| compound | symmetry | system | method | result |
|---|---|---|---|---|
| intermetallic V2Sn | I4/mmm, #139 | - | MS-PBEl | volume 16 Å3/atom |
| SSe2Te3Zr3 | P1, #1 | - | r2SCAN+D3(BJ) | compression modulus 29 GPa |
| NiB | Cmcm | +6.75% shear strain between [100] and [010] | MVS | near-Fermi-level density of states (DOS, window half-width ≈ 0.2 eV) 0.288 states/eV per atom; Fermi-surface average of v_F 4.659 10⁵ m/s |
| Cl2Fe2OS2Sr2 | I4/mmm, #139 | - | r2SCAN | lattice parameter along the a axis 4.236 Å; length of lattice vector c 19.42 Å; density ρ 4.174 g cm⁻³; mean nearest-neighbour distance 2.569 Å; minimum distance from S to its nearest neighbors 2.665 Å; distance from S to its farthest first-shell neighbor 2.665 Å |